Calculated properties

Within r2SCAN with HSE06 band edges, the point defect V_Mg in ordered Mg0.25Zn0.75O (No. 31) (remark: further charges may be stable) is found to have a PL band width W(300 K) for electron capture by the -1 state of 0.45 eV.
The point defect V_C in AgC6F5 (No. 63) (site 4c at 0 0.4 0.25) was studied in DD-RSH-CAM (remark: further charges may be stable), where its acceptor ionization energy (0/-) equals 3.40 eV, its Ec − ε(0/-) equals 2.43 eV, its ε(-/2-) − Ev equals 4.88 eV and its Ec − ε(-/2-) equals 0.95 eV.